Calculated properties

| Crystal | Method | Remark | Result |
|---|---|---|---|
| amorphous Si₀.₇₂Li₀.₂₈O₁.₅₈ | r2SCAN+rVV10 | a learned potential made the glass; this method failed its lab check; its conductivities tend to be low | thermal conductivity (Allen-Feldman, 600 K) 1.15 W/m·K |
| amorphous In₀.₄₅Sn₀.₄W₀.₁₅O₁.₉₂₅ | r2SCAN+rVV10 | a learned potential made the glass; this method failed its lab check; its conductivities tend to be low | thermal conductivity (Allen-Feldman, 600 K) 0.802 W/m·K |
| amorphous La₀.₆₂Si₀.₂₃Hf₀.₀₉Al₀.₀₆O₁.₆₆ | r2SCAN+rVV10 | a learned potential made the glass; this method failed its lab check; its conductivities tend to be low | thermal conductivity (Allen-Feldman, 600 K) 0.754 W/m·K |
| amorphous Si₀.₉₂Ca₀.₀₈OxNy (N/(N+O) = 0.28) | r2SCAN+rVV10 | a learned potential made the glass; this method failed its lab check; its conductivities tend to be low | thermal conductivity (Allen-Feldman, 100 K) 0.432 W/m·K; thermal conductivity (Allen-Feldman, 150 K) 0.629 W/m·K; thermal conductivity (Allen-Feldman, 200 K) 0.772 W/m·K; thermal conductivity (Allen-Feldman, 250 K) 0.876 W/m·K; thermal conductivity (Allen-Feldman, 400 K) 1.06 W/m·K; thermal conductivity (Allen-Feldman, 500 K) 1.13 W/m·K |
| amorphous In₀.₄₈Ga₀.₂₈Zn₀.₂₄O₁.₃₈ | r2SCAN+rVV10 | a learned potential made the glass; this method failed its lab check; its conductivities tend to be low | thermal conductivity (Allen-Feldman, 600 K) 0.881 W/m·K |
| amorphous Si60Mg40 oxynitride with 51% N | r2SCAN+rVV10 | a learned potential made the glass; this method failed its lab check; its conductivities tend to be low | thermal conductivity (Allen-Feldman, 100 K) 0.508 W/m·K; thermal conductivity (Allen-Feldman, 150 K) 0.782 W/m·K; thermal conductivity (Allen-Feldman, 200 K) 0.981 W/m·K; thermal conductivity (Allen-Feldman, 250 K) 1.12 W/m·K; thermal conductivity (Allen-Feldman, 400 K) 1.37 W/m·K; thermal conductivity (Allen-Feldman, 500 K) 1.45 W/m·K |
| amorphous As₂₆Ge₂₈Sb₁₅Se₃₁ | r2SCAN+rVV10 | a learned potential made the glass; this method failed its lab check; its conductivities tend to be low | thermal conductivity (Allen-Feldman, 600 K) 0.180 W/m·K |
| amorphous Ge8S83Te9 | r2SCAN+rVV10 | a learned potential made the glass; this method failed its lab check; its conductivities tend to be low | thermal conductivity (Allen-Feldman, 100 K) 0.136 W/m·K; thermal conductivity (Allen-Feldman, 150 K) 0.146 W/m·K; thermal conductivity (Allen-Feldman, 200 K) 0.150 W/m·K; thermal conductivity (Allen-Feldman, 250 K) 0.152 W/m·K; thermal conductivity (Allen-Feldman, 400 K) 0.154 W/m·K; thermal conductivity (Allen-Feldman, 500 K) 0.155 W/m·K |
| amorphous Hf₀.₅₁Ti₀.₂₇Si₀.₂₂O₂ | r2SCAN+rVV10 | a learned potential made the glass; this method failed its lab check; its conductivities tend to be low | thermal conductivity (Allen-Feldman, 100 K) 0.353 W/m·K; thermal conductivity (Allen-Feldman, 150 K) 0.497 W/m·K; thermal conductivity (Allen-Feldman, 200 K) 0.606 W/m·K; thermal conductivity (Allen-Feldman, 250 K) 0.688 W/m·K; thermal conductivity (Allen-Feldman, 400 K) 0.828 W/m·K; thermal conductivity (Allen-Feldman, 500 K) 0.874 W/m·K |
| amorphous Ti₀.₆₇Bi₀.₃₃O₁.₈₃₅ | r2SCAN+rVV10 | a learned potential made the glass; this method failed its lab check; its conductivities tend to be low | thermal conductivity (Allen-Feldman, 100 K) 0.388 W/m·K; thermal conductivity (Allen-Feldman, 150 K) 0.569 W/m·K; thermal conductivity (Allen-Feldman, 200 K) 0.703 W/m·K; thermal conductivity (Allen-Feldman, 250 K) 0.798 W/m·K; thermal conductivity (Allen-Feldman, 400 K) 0.953 W/m·K; thermal conductivity (Allen-Feldman, 500 K) 1.00 W/m·K |
| amorphous Hf₀.₅Al₀.₂₈Si₀.₂₂O₁.₈₆ | r2SCAN+rVV10 | a learned potential made the glass; this method failed its lab check; its conductivities tend to be low | thermal conductivity (Allen-Feldman, 600 K) 0.891 W/m·K |
| amorphous As₁₇Ge₅₀Se₂₄Te₉ | r2SCAN+rVV10 | a learned potential made the glass; this method failed its lab check; its conductivities tend to be low | thermal conductivity (Allen-Feldman, 600 K) 0.207 W/m·K |
| amorphous Ge44Se56 | r2SCAN+rVV10 | a learned potential made the glass; this method failed its lab check; its conductivities tend to be low | thermal conductivity (Allen-Feldman, 600 K) 0.187 W/m·K |
| amorphous Zr₀.₆₃Hf₀.₃₂La₀.₀₅O₁.₉₇₅ | r2SCAN+rVV10 | a learned potential made the glass; this method failed its lab check; its conductivities tend to be low | thermal conductivity (Allen-Feldman, 600 K) 1.08 W/m·K |
| amorphous As₂₃Se₃₆Te₄₁ | r2SCAN+rVV10 | a learned potential made the glass; this method failed its lab check; its conductivities tend to be low | thermal conductivity (Allen-Feldman, 100 K) 0.125 W/m·K; thermal conductivity (Allen-Feldman, 150 K) 0.130 W/m·K; thermal conductivity (Allen-Feldman, 200 K) 0.132 W/m·K; thermal conductivity (Allen-Feldman, 250 K) 0.133 W/m·K; thermal conductivity (Allen-Feldman, 400 K) 0.134 W/m·K; thermal conductivity (Allen-Feldman, 500 K) 0.134 W/m·K |
| amorphous Ge32As12Se28Te28 | r2SCAN+rVV10 | a learned potential made the glass; this method failed its lab check; its conductivities tend to be low | thermal conductivity (Allen-Feldman, 600 K) 0.144 W/m·K |
| amorphous Ge₇Sb₃₅Se₅₈ | r2SCAN+rVV10 | a learned potential made the glass; this method failed its lab check; its conductivities tend to be low | thermal conductivity (Allen-Feldman, 100 K) 0.146 W/m·K; thermal conductivity (Allen-Feldman, 150 K) 0.156 W/m·K; thermal conductivity (Allen-Feldman, 200 K) 0.160 W/m·K; thermal conductivity (Allen-Feldman, 250 K) 0.162 W/m·K; thermal conductivity (Allen-Feldman, 400 K) 0.164 W/m·K; thermal conductivity (Allen-Feldman, 500 K) 0.164 W/m·K |
| amorphous Ge₁₅Sb₅₄Se₃₁ | r2SCAN+rVV10 | a learned potential made the glass; this method failed its lab check; its conductivities tend to be low | thermal conductivity (Allen-Feldman, 100 K) 0.150 W/m·K; thermal conductivity (Allen-Feldman, 150 K) 0.157 W/m·K; thermal conductivity (Allen-Feldman, 200 K) 0.159 W/m·K; thermal conductivity (Allen-Feldman, 250 K) 0.161 W/m·K; thermal conductivity (Allen-Feldman, 400 K) 0.162 W/m·K; thermal conductivity (Allen-Feldman, 500 K) 0.162 W/m·K |
| amorphous Si₀.₅₉Mg₀.₂₈Zr₀.₀₈Y₀.₀₅OxNy (N/(N+O) = 0.15) | r2SCAN+rVV10 | a learned potential made the glass; this method failed its lab check; its conductivities tend to be low | thermal conductivity (Allen-Feldman, 100 K) 0.457 W/m·K; thermal conductivity (Allen-Feldman, 150 K) 0.658 W/m·K; thermal conductivity (Allen-Feldman, 200 K) 0.798 W/m·K; thermal conductivity (Allen-Feldman, 250 K) 0.897 W/m·K; thermal conductivity (Allen-Feldman, 400 K) 1.06 W/m·K; thermal conductivity (Allen-Feldman, 500 K) 1.12 W/m·K |
| amorphous Hf₀.₅₆La₀.₄₄OxNy (N/(N+O) = 0.24) | r2SCAN+rVV10 | a learned potential made the glass; this method failed its lab check; its conductivities tend to be low | thermal conductivity (Allen-Feldman, 600 K) 0.851 W/m·K |
| amorphous Si65H35 at 1.953 g/cm³ | r2SCAN+rVV10 | a learned potential made the glass; the alloy has partly unmixed; this method failed its lab check; its conductivities tend to be low | thermal conductivity (Allen-Feldman, 600 K) 0.545 W/m·K |
| amorphous Si₀.₇Y₀.₃OxNy (N/(N+O) = 0.31) | r2SCAN+rVV10 | a learned potential made the glass; this method failed its lab check; its conductivities tend to be low | thermal conductivity (Allen-Feldman, 100 K) 0.401 W/m·K; thermal conductivity (Allen-Feldman, 150 K) 0.565 W/m·K; thermal conductivity (Allen-Feldman, 200 K) 0.682 W/m·K; thermal conductivity (Allen-Feldman, 250 K) 0.767 W/m·K; thermal conductivity (Allen-Feldman, 400 K) 0.919 W/m·K; thermal conductivity (Allen-Feldman, 500 K) 0.973 W/m·K |
| amorphous Ge₀.₈₄Pb₀.₁₆O₁.₈₄ | r2SCAN+rVV10 | a learned potential made the glass; this method failed its lab check; its conductivities tend to be low | thermal conductivity (Allen-Feldman, 600 K) 0.584 W/m·K |
| amorphous Si₀.₈Ca₀.₂OxNy (N/(N+O) = 0.44) | r2SCAN+rVV10 | a learned potential made the glass; this method failed its lab check; its conductivities tend to be low | thermal conductivity (Allen-Feldman, 100 K) 0.434 W/m·K; thermal conductivity (Allen-Feldman, 150 K) 0.645 W/m·K; thermal conductivity (Allen-Feldman, 200 K) 0.798 W/m·K; thermal conductivity (Allen-Feldman, 250 K) 0.911 W/m·K; thermal conductivity (Allen-Feldman, 400 K) 1.11 W/m·K; thermal conductivity (Allen-Feldman, 500 K) 1.18 W/m·K |
| amorphous Ge21Sn15Se64 | r2SCAN+rVV10 | a learned potential made the glass; this method failed its lab check; its conductivities tend to be low | thermal conductivity (Allen-Feldman, 600 K) 0.156 W/m·K |
| amorphous Al45Si35Ti13Ba7 oxide | r2SCAN+rVV10 | a learned potential made the glass; this method failed its lab check; its conductivities tend to be low | thermal conductivity (Allen-Feldman, 100 K) 0.423 W/m·K; thermal conductivity (Allen-Feldman, 150 K) 0.606 W/m·K; thermal conductivity (Allen-Feldman, 200 K) 0.737 W/m·K; thermal conductivity (Allen-Feldman, 250 K) 0.832 W/m·K; thermal conductivity (Allen-Feldman, 400 K) 0.997 W/m·K; thermal conductivity (Allen-Feldman, 500 K) 1.05 W/m·K |
| amorphous Zr₀.₆₄Al₀.₁₇Sr₀.₁₄La₀.₀₅OxNy (N/(N+O) = 0.38) | r2SCAN+rVV10 | a learned potential made the glass; this method failed its lab check; its conductivities tend to be low | thermal conductivity (Allen-Feldman, 600 K) 0.978 W/m·K |
| amorphous Ge₅₀Se₃₈Te₁₂ | r2SCAN+rVV10 | a learned potential made the glass; this method failed its lab check; its conductivities tend to be low | thermal conductivity (Allen-Feldman, 600 K) 0.200 W/m·K |
| amorphous Ta56Pb29Ti8Ge7 oxide | r2SCAN+rVV10 | a learned potential made the glass; this method failed its lab check; its conductivities tend to be low | thermal conductivity (Allen-Feldman, 100 K) 0.293 W/m·K; thermal conductivity (Allen-Feldman, 150 K) 0.389 W/m·K; thermal conductivity (Allen-Feldman, 200 K) 0.460 W/m·K; thermal conductivity (Allen-Feldman, 250 K) 0.512 W/m·K; thermal conductivity (Allen-Feldman, 400 K) 0.601 W/m·K; thermal conductivity (Allen-Feldman, 500 K) 0.630 W/m·K |
| amorphous Ge₃₅S₃₃Sb₃₂ | r2SCAN+rVV10 | a learned potential made the glass; this method failed its lab check; its conductivities tend to be low | thermal conductivity (Allen-Feldman, 600 K) 0.181 W/m·K |
| amorphous Ta₀.₉₄Ga₀.₀₆O₂.₄₄ | r2SCAN+rVV10 | a learned potential made the glass; this method failed its lab check; its conductivities tend to be low | thermal conductivity (Allen-Feldman, 100 K) 0.352 W/m·K; thermal conductivity (Allen-Feldman, 150 K) 0.467 W/m·K; thermal conductivity (Allen-Feldman, 200 K) 0.548 W/m·K; thermal conductivity (Allen-Feldman, 250 K) 0.607 W/m·K; thermal conductivity (Allen-Feldman, 400 K) 0.709 W/m·K; thermal conductivity (Allen-Feldman, 500 K) 0.744 W/m·K |
| amorphous La57Ta37Ba6 oxide | r2SCAN+rVV10 | a learned potential made the glass; this method failed its lab check; its conductivities tend to be low | thermal conductivity (Allen-Feldman, 600 K) 0.765 W/m·K |